Simulation summary

| Crystal | Symmetry | Case | Functional | Remark | Result |
|---|---|---|---|---|---|
| surface decomposition of SiI2OH* to SiIOH* + I* on the Si termination of tetragonal-phase WSi2(112) | - | - | rev-vdW-DF2 | this method missed its lab check; the saddle has no imaginary mode on a rigid slab | activation energy from the adsorbed reactant 0.02 eV |
| SiC | P63mc | 4H polytype, in uniaxial strain normal to (10-10), lateral lattice held | r²SCAN | not checked against measurements | σ_ideal (uniaxial strain, first true-stress peak) 52.2 GPa; engineering strain corresponding to the ideal tensile strength 16.8 %; ideal strength σ_max normalised to the longitudinal elastic modulus 0.099 |